Calculated properties

* α-cristobalite SiO2(101) with 4.9 single silanols per nm², band of the Si-O stretch of OH bonded to Si (mixed with the bend of OH bonded to Si; motion of the slab's own bonds; 5 modes per cell) at the reacting site before the step O-H* + Hf(NEtMe)4 → O-Hf(NEtMe)3* + HNEtMe, 1.6 nm² cell: GGA-PBEsol average length of the stretching bonds 1.641 angstrom
* β-Si3N4(0001) with 6.0 NH2 and 6.0 NH per nm², band of the C-C stretch of CH2 bonded to C and Si (mixed with the C-C stretch of CH3 bonded to C; rock of CH3 bonded to C; the lower in wavenumber of 2 such; one mode per cell) at the reacting site after the step N-H* + Si(nPr)(OMe)3 → N-Si(nPr)(OMe)2* + MeOH, 1.5 nm² cell: r2SCAN+rVV10 (remark: the product may have lower forms) average length of the stretching bonds 1.531 angstrom, Cartesian interatomic force constant along the bond 16.9 eV/Å², relative weight of the specified vibration in the band 30 %
* pristine Ru(0001), band of the symmetric Ru-C stretch of CH3 bonded to three Ru (3 modes per cell) at the reacting site after the step AlMe2* → AlMe* + Me* (earlier: AlMe3 monomer dissociates at its bond to Me), A_cell = 1.0 nm²: GGA-PBEsol (remark: one Me had left the Al atom beforehand, which the equation doesn't show; the product may have lower forms) average length of the stretching bonds 2.240 angstrom
* hydroxylated α-Al2O3(0001), with 15.3 bridging OH per nm², band of the symmetric Ru-C stretch of C bonded to O and Ru (mixed with the skeletal bend at C bonded to O and Ru; one mode per cell) at the reacting site after the step Ru(chd)(CO)3 → Ru(chd)(CO)2* + CO (chd = 1,3-cyclohexadiene), 1.4 nm² cell: r2SCAN+rVV10 (remark: the product may have lower forms) average length of the stretching bonds 1.873 angstrom, Cartesian interatomic force constant along the bond 11.6 eV/Å², relative weight of the specified vibration in the band 62 %